Calculated properties

Within r2SCAN on HSE06 geometries, Cr on Zr's site in monoclinic ZrO2 (space group P21/c) (charge 0, spin 1, about C1 symmetry, nucleus: Zr with 7 O at 2.06 to 2.28 Å, 3.27 Å from the atom with the most spin) (remark: hardly checked against measurements for such a metal; the isotropic part is numerically unsure by about 3 MHz; the isotropic part lacks core polarization; in a test radical the isotropic part was over 25% off the all-electron value) is found to have an isotropic ⁹¹Zr hyperfine coupling a of -4.89 MHz.
Co(acac)3* → Co(acac)2* + acac* on Co(0001) (acac: acetylacetonate) was studied in r2SCAN+rVV10//rev-vdW-DF2 (remark: the same calculation in rev-vdW-DF2 missed its lab check; its magnetic state may differ from rev-vdW-DF2's; close to its periodic image, so may depend on the cell's size; it probably has a faster way to split; no saddle, and the path may rise further), where its energy of the proposed path's top above the adsorbed reactant equals 0.40 eV and its energy of the proposed path's top relative to the gas-phase reactant equals -3.02 eV.
Within DFT (r2SCAN), Ru at the Σ5 (210)[001] symmetric tilt grain boundary in fcc Ir (substituting for Ir 2.8 Å from the boundary plane, one solute atom per 0.83 nm²) (remark: this method missed its lab check) is found to have a segregation energy from a substitutional site in bulk Ir (negative if bound) of -0.01 eV.
A Zn atom (neighbours O at 1.98, 2.02 and 2.04 Å; H at 1.67 Å; nearest metal Zn at 2.86 Å; 1.67 Å from the defect) at an O vacancy holding one H (charge -1; as H on metal; the missing O was bonded to 1 Ga and 3 Zn; nearest metals Zn at 1.5 Å, Ga at 1.7 Å, Zn at 2.0 Å, Zn at 2.3 Å and Ga at 3.4 Å) in In-Ga-Zn oxide (amorphous, 1:3:6 metal atomic ratio) was studied in LAK on r2SCAN geometries (remark: such values missed their lab check; a learned potential made the glass; metals trap two of the electrons, and in HSE06 such forms are almost never as stable as charge +1), where its quadrupole coupling C_Q of ⁶⁷Zn equals 26.0 MHz and its field-gradient asymmetry η equals 0.36.
Within r2SCAN+rVV10, polar orthorhombic (Pca21) Hf0.5Zr0.5O2 with Ag on 6.25% of the cation sites and compensating vacancies on 4.69% of the O sites (stress-free, one quasi-random Hf15Zr15Ag2O61 cell) is found to have a mean static permittivity (at fixed strain) of 25.9, a static permittivity along the long axis a (at fixed strain) of 20.8, a static permittivity along b (at fixed strain) of 24.5 and a static permittivity along the polar axis c (at fixed strain) of 32.3.
N diffusion along the coincidence interface of Cu(111) with N-terminated TiN(111) (commensurate 4:3 interface supercell, rotated 30°, TiN strained -2.4%/-2.4%) was studied in DFT (PBEsol) (remark: the same calculation in r2SCAN missed its lab check; an idealized interface), where its migration barrier of the interstitial N (along [-101]) equals 1.03 eV and its migration barrier of the interstitial N (along [1-21]) equals 1.03 eV.
A Cl atom (bonded to Mo; 4.0 Å above the adsorbate-free surface's top heavy atom) of intact adsorbed MoOCl4 on pristine (-111) facet of m-HfO2 (surface coverage 0.76 nm⁻²) was studied in r2SCAN ΔSCF on r2SCAN+rVV10 geometries (remark: not checked against measurements; less sure, as electrons probably drifted into a level that the hole pulls down), where its core-level Cl 2p3/2 binding-energy shift (relative to Cl bonded to Mo in gaseous MoOCl4) equals -1.99 eV and its final-state (screening) part of the Cl 2p3/2 shift (relative to Cl bonded to Mo in gaseous MoOCl4) equals -1.15 eV.
gaseous CH3SiCl(CH3)SiF2CH3 was studied in ωB97X-D3(BJ), where its dipole moment equals 1.73 D.
aqueous-phase scission of the tin–oxygen bond in Sn(OH)3-OSn(OH)3 (a molecular model for SnO2) by H3PO4 (with 2 extra explicit water molecules and 1 M etchant, route where the new group first attaches to the metal) was studied in r2SCAN-D4/SMD//B3LYP-D4 (remark: this method missed its lab check; the change with temperature is unreliable; rough, as its top isn't a saddle; the metal has fewer neighbors than in many solids, so may react far more easily than its film; the metal may hold too few waters; ωB97M-V's barriers on metals are below measured ones; forms with a further bridge, which can be much lower, were left out), where its log10 of the Eyring rate per bond in s⁻¹ (80 °C, 1 mol/L of etchant) equals 5.1 and its log10 of the Eyring rate per bond in s⁻¹ (160 °C, 1 mol/L of etchant) equals 6.6.
Sb_6 on clean rutile TiO2(110) (most favorable adsorption geometry found, cluster unreacted with the surface) was studied in HSE06+D3(BJ)//r2SCAN+rVV10 (remark: the same calculation in r2SCAN+rVV10 missed its lab check; depends on the slab's thickness), where its binding energy per atom against free atoms (positive if bound) equals 2.68 eV and its energy to split into adsorbed clusters of 4 and 2 atoms equals 1.35 eV.
An O atom (bonded to 3 In and 1 Zn; 2.98 Å from the defect) at an O vacancy holding two H (charge 0; as two H on metals; the missing O was bonded to 3 In; nearest metals In at 1.9 Å, In at 2.3 Å, In at 2.4 Å, Zn at 3.2 Å and Zn at 3.3 Å) in amorphous In-Zn oxide (In:Zn = 1:1) was studied in DFT (r2SCAN) (remark: not checked against measurements; a learned potential made the glass; includes a lasting rearrangement of the glass; with the core hole its sign may differ), where its initial-state O 1s binding-energy shift (relative to its element's mean in the defect-free film) equals 0.14 eV and its initial-state O 1s binding-energy shift (relative to the same atom without the defect) equals -0.15 eV.
the gas-phase oxidative addition MoCp2 + GeH4 → MoH(GeH3)Cp2 was studied in PW6B95-D3(BJ)//ωB97X-D3(BJ) (remark: the same calculation in ωB97M-V missed its lab check on activation energies; spin-contaminated), where its activation enthalpy at 298 K (from separated reactants, singlet path) equals 21.1 kJ/mol.